Calculated properties

BiGa₂Nb₄Rh₄Sb (No. 82)
functional: HSEsol
theoretical energy band gap: 1.0 eV

BCaPt₃ (No. 187)
functional: r²SCAN+SOC
theoretical energy band gap: 0.0 eV

CdO₃Sr₂ (No. 44)
functional: AM05
theoretical minimum direct band gap: 1.815 eV

CdHg₅S₂Te₄ (No. 156)
functional: PBEsol
lowest q = 0 optical phonon frequency ν_opt (minus sign if imaginary): 13.74 cm⁻¹

Ba₂Mn₂O₈Sr (No. 166), under biaxial strain of +0.75% in the (0001) plane
functional: HSE12
average volume per atom: 15 Å³/atom

AuLaSnZn₂ (No. 44)
functional: PBEsol
enthalpy of formation: -0.5 eV/atom

Pt₅Ta (No. 12), under biaxial strain of +3% in the (001) plane
functional: r2SCAN
longest Pt–neighbour distance in the first coordination sphere: 2.967 Å
relative change in the (001) interplanar spacing: -3.212 %

Y3Cu (P4/mmm)
functional: MS2
average volume per atom: 27 Å³/atom